At the PBEsol + Boltzmann transport with electron-phonon scattering level, B2 LaMg (Pm-3m, #221) (remark: the same calculation in r2SCAN missed its lab check on Hall coefficients for a constant mean free path) shows an ordinary weak-field Hall coefficient at 295 K (negative if electron-like) of -1.05 ×10⁻¹⁰ m³/C and a phonon-limited Hall mobility at 295 K of 2.6 cm²/(V s).
At the PBEsol + Boltzmann transport with a constant mean free path level, Li2IrIn (F-43m, #216) (r2SCAN structure) (remark: the same calculation in r2SCAN missed its lab check; the mean Hall coefficient's sign depends on the scattering that is assumed) shows an ordinary weak-field Hall coefficient at 295 K (negative if electron-like) of -0.576 ×10⁻¹⁰ m³/C.
According to r²SCAN + Boltzmann transport with a constant mean free path, LaCoGe3 (I4mm, #107) (r2SCAN structure) (remark: this method missed its lab check; the bands' parts of the mean Hall coefficient nearly cancel, so unequal scattering could change even its sign) has an ordinary weak-field Hall coefficient at 295 K (negative if electron-like) (field along a) of 0.561 ×10⁻¹⁰ m³/C, an ordinary weak-field Hall coefficient at 295 K (negative if electron-like) (field along c) of 1.71 ×10⁻¹⁰ m³/C and an ordinary weak-field Hall coefficient at 295 K (negative if electron-like) (averaged over directions) of 0.945 ×10⁻¹⁰ m³/C.
At the LAK + Boltzmann transport with a constant relaxation time level, TaNi2TeSe (Pnma, #62) (r2SCAN structure, axes b < a < c) (remark: the same calculation in r2SCAN missed its lab check on Hall coefficients for a constant mean free path; without dispersion, so weakly bound layers or chains may lie too far apart; a component's sign depends on the scattering that is assumed; so anisotropic that a polycrystal's value can lie far from the mean; numerically unsure, as it hardly conducts in one direction) shows an ordinary weak-field Hall coefficient at 295 K (negative if electron-like) (field along a) of -2.84 ×10⁻¹⁰ m³/C, an ordinary weak-field Hall coefficient at 295 K (negative if electron-like) (field along b) of 0.183 ×10⁻¹⁰ m³/C, an ordinary weak-field Hall coefficient at 295 K (negative if electron-like) (field along c) of 6.06 ×10⁻¹⁰ m³/C and an ordinary weak-field Hall coefficient at 295 K (negative if electron-like) (averaged over directions) of 1.14 ×10⁻¹⁰ m³/C.
At the r²SCAN with spin–orbit coupling + Boltzmann transport with a constant mean free path level, BaPd2Sb2 (I4/mmm, #139) (r2SCAN structure) (remark: the same calculation in r2SCAN missed its lab check; without dispersion, so weakly bound layers or chains may lie too far apart) shows an ordinary weak-field Hall coefficient at 295 K (negative if electron-like) (field along a) of 1.04 ×10⁻¹⁰ m³/C, an ordinary weak-field Hall coefficient at 295 K (negative if electron-like) (field along c) of -0.908 ×10⁻¹⁰ m³/C and an ordinary weak-field Hall coefficient at 295 K (negative if electron-like) (averaged over directions) of 0.392 ×10⁻¹⁰ m³/C.
According to HSE06 + Boltzmann transport with a constant relaxation time, rock-salt lutetium monotelluride (Fm-3m, #225) (r2SCAN structure) (remark: the same calculation in r2SCAN missed its lab check on Hall coefficients for a constant mean free path; without dispersion, so weakly bound layers or chains may lie too far apart; the lattice has imaginary phonons at 295 K in one or more functionals) has an ordinary weak-field Hall coefficient at 295 K (negative if electron-like) of -2.35 ×10⁻¹⁰ m³/C.
According to LAK + Boltzmann transport with a constant mean free path, TiRuP (P-62m, #189) (r2SCAN structure) (remark: the same calculation in r2SCAN missed its lab check; a component's sign depends on the scattering that is assumed; so anisotropic that a polycrystal's value can lie far from the mean) has an ordinary weak-field Hall coefficient at 295 K (negative if electron-like) (field along a) of 0.415 ×10⁻¹⁰ m³/C, an ordinary weak-field Hall coefficient at 295 K (negative if electron-like) (field along c) of 10.7 ×10⁻¹⁰ m³/C and an ordinary weak-field Hall coefficient at 295 K (negative if electron-like) (averaged over directions) of 3.83 ×10⁻¹⁰ m³/C.
At the r²SCAN + Boltzmann transport with a constant mean free path level, Ca3Au4 (R-3, #148) (r2SCAN structure) (remark: this method missed its lab check; the bands' parts of the mean Hall coefficient nearly cancel, so unequal scattering could change even its sign) shows an ordinary weak-field Hall coefficient at 295 K (negative if electron-like) (field along a) of -2.28 ×10⁻¹⁰ m³/C, an ordinary weak-field Hall coefficient at 295 K (negative if electron-like) (field along c) of -4.18 ×10⁻¹⁰ m³/C and an ordinary weak-field Hall coefficient at 295 K (negative if electron-like) (averaged over directions) of -2.91 ×10⁻¹⁰ m³/C.
According to LAK + Boltzmann transport with a constant relaxation time, Cu2HfIn (Fm-3m, #225) (r2SCAN structure) (remark: the same calculation in r2SCAN missed its lab check on Hall coefficients for a constant mean free path) has an ordinary weak-field Hall coefficient at 295 K (negative if electron-like) of -2.35 ×10⁻¹⁰ m³/C.
According to LAK + Boltzmann transport with a constant relaxation time, BaAg5 (P6/mmm, #191) (r2SCAN structure) (remark: the same calculation in r2SCAN missed its lab check on Hall coefficients for a constant mean free path; a component's sign depends on the scattering that is assumed; so anisotropic that a polycrystal's value can lie far from the mean) has an ordinary weak-field Hall coefficient at 295 K (negative if electron-like) (field along a) of 0.752 ×10⁻¹⁰ m³/C, an ordinary weak-field Hall coefficient at 295 K (negative if electron-like) (field along c) of -7.42 ×10⁻¹⁰ m³/C and an ordinary weak-field Hall coefficient at 295 K (negative if electron-like) (averaged over directions) of -1.97 ×10⁻¹⁰ m³/C.
At the r²SCAN with spin–orbit coupling + Boltzmann transport with a constant relaxation time level, Cu2GeS3 (Imm2) (r2SCAN structure, axes a < c < b) (remark: the same calculation in r2SCAN missed its lab check on Hall coefficients for a constant mean free path; its Fermi surface is small, so slight doping could change this greatly; it has a gap, or nearly one, in some functional, so may be no metal; a component's sign depends on the scattering that is assumed; so anisotropic that a polycrystal's value can lie far from the mean) shows an ordinary weak-field Hall coefficient at 295 K (negative if electron-like) (field along a) of -1410 ×10⁻¹⁰ m³/C, an ordinary weak-field Hall coefficient at 295 K (negative if electron-like) (field along b) of -336 ×10⁻¹⁰ m³/C, an ordinary weak-field Hall coefficient at 295 K (negative if electron-like) (field along c) of -1260 ×10⁻¹⁰ m³/C and an ordinary weak-field Hall coefficient at 295 K (negative if electron-like) (averaged over directions) of -1000 ×10⁻¹⁰ m³/C.
According to r²SCAN with spin–orbit coupling + Boltzmann transport with a constant relaxation time, Zr3NiO (Cmcm, #63) (r2SCAN structure, axes a < c < b) (remark: the same calculation in r2SCAN missed its lab check on Hall coefficients for a constant mean free path; a component's sign depends on the scattering that is assumed) has an ordinary weak-field Hall coefficient at 295 K (negative if electron-like) (field along a) of -1.47 ×10⁻¹⁰ m³/C, an ordinary weak-field Hall coefficient at 295 K (negative if electron-like) (field along b) of -1.46 ×10⁻¹⁰ m³/C, an ordinary weak-field Hall coefficient at 295 K (negative if electron-like) (field along c) of -0.847 ×10⁻¹⁰ m³/C and an ordinary weak-field Hall coefficient at 295 K (negative if electron-like) (averaged over directions) of -1.26 ×10⁻¹⁰ m³/C.